Calculated properties

According to DD-PBE0, rhombohedral BaSr8As6 (R-3) has a calculated widest gap near the Fermi level of 1.147 eV and a calculated gap between filled and empty levels of 1.147 eV.
At the DFT-r2SCAN level, tetragonal Sr2CrTaO6 (I4/m) (remark: not the ground state) shows a largest spin moment on one atom of 2.504 μB.